Calculated properties

Compound; Theory; Remark; Result
amorphous Si53Ca47 oxide; r²SCAN with HSE06's shift; a learned potential made the glass; "calculated Tauc gap 6.40 eV; real part of the refractive index at 633 nm 1.632"
amorphous In85Sn15 oxide; r²SCAN+rVV10; a learned potential made the glass; "density ρ 6.937 g/cm3; Young modulus 114 GPa; average number of nearest neighbors per cation 5.80; average bond length 2.153 Å; ΔE_f -1.79 eV/atom"
amorphous Ge23Si6Se71; r2SCAN; a learned potential made the glass; low-frequency dielectric constant 7.69
glassy Se54Sb27Ge19; r2SCAN; a learned potential made the glass; low-frequency dielectric constant 19.9
amorphous Zn62Ga28Sn10 oxide; r2SCAN; a learned potential made the glass; low-frequency dielectric constant 13.2
glassy Te42Si41Ge17; r2SCAN; a learned potential made the glass; low-frequency dielectric constant 14.9
amorphous Si78Zr22 oxynitride with 21% N; r²SCAN with HSE06's shift; a learned potential made the glass; "calculated Tauc gap 4.61 eV; real part of the refractive index at 633 nm 1.769"
amorphous Hf62La22Zr16 oxynitride with 11% N; r²SCAN with HSE06's shift; a learned potential made the glass; "calculated Tauc gap 4.17 eV; real part of the refractive index at 633 nm 2.188"
glassy ZrO2-TiO2-La2O3 (35.7 mol% TiO2 and 8.1 mol% La2O3, balance ZrO2); r2SCAN; a learned potential made the glass; low-frequency dielectric constant 24.8
glassy Te38Se37As25; r²SCAN with HSE06's shift; a learned potential made the glass; real part of the refractive index at 1550 nm 3.599
glassy Te39Ge26Se18As17; r²SCAN with HSE06's shift; "a learned potential made the glass; this method failed a lab check: Tauc gap, between like materials"; calculated Tauc gap 0.742 eV
glassy In2O3/SiO2-doped SnO2 (14.3 mol% In2O3 and 9.1 mol% SiO2); r2SCAN; a learned potential made the glass; low-frequency dielectric constant 13.3
glassy HfO2-Al2O3-La2O3-Ta2O5 (16.7 mol% Al2O3, 13.3 mol% La2O3 and 3.3 mol% Ta2O5, balance HfO2); r²SCAN+rVV10; a learned potential made the glass; "density ρ 7.501 g/cm3; Young modulus 131 GPa; average number of nearest neighbors per cation 6.11; average bond length 2.141 Å; ΔE_f -3.60 eV/atom"
glassy Te55As33Sb12; r²SCAN with HSE06's shift; "a learned potential made the glass; this method failed a lab check: Tauc gap, between like materials"; calculated Tauc gap 0.632 eV
amorphous As39Se52Te9; r²SCAN with HSE06's shift; "a learned potential made the glass; this method failed a lab check: Tauc gap, between like materials"; calculated Tauc gap 1.35 eV
amorphous Si74Al19B7 oxide; r²SCAN with HSE06's shift; a learned potential made the glass; "calculated Tauc gap 7.13 eV; real part of the refractive index at 633 nm 1.483"